Simulation summary

* HfSi₃O₈ [C2/m], sheared by +0.75% between the [010] and [100] axes: DFT (PBE) energy relative to the unstrained structure 0.276 meV per atom, shear stress τ 1.303 GPa
* Li₂ZnTiH₈ [P1̄], uniaxially strained by -3% along [001]: DFT (PBEsol) longest center-to-vertex distance in the H coordination polyhedron 2.362 angstrom, ⟨ε⊥⟩ 0.462 %
* ZrVW [Imma], (010) biaxial strain, ε = +2.4%: DFT (PBE) unit-cell parameter a 5.438 angstrom, lattice parameter b 5.170 angstrom, c-axis length 7.659 angstrom, theoretical density 10.06 g/cc, mean nearest-neighbor separation 2.779 angstrom, shortest bond length from Zr to its first coordination sphere 3.072 angstrom
* Sc₂Ge₂Te₅ [P3̄m1]: GLLB-SC me* 0.49 m_0
* AgMg [R3̄m]: LAK (remark: doubtful) average vF 12.10 10⁵ m/s
* CaTiO₂Se [Pmm2]: PBEsol+U calculated electronic band gap 1.65 eV
* WSe2, sheet: HSE06 hybrid DFT ionization energy 5.46 eV
* ordered CdS₀.₂₅Se₀.₇₅ [P4/mmm]: rev-vdW-DF2 mean atomic volume 22.5 Å3/atom